formula	symmetry	theory	remark	mixing enthalpy (reference states: Pb and Al, both in space group Fm3̄m) [meV atom⁻¹]
AlPb	P4/mmm	PET-MAD-S 1.6 (machine-learned potential)	doubtful: the cell and its end members may not have kept one structure	361.8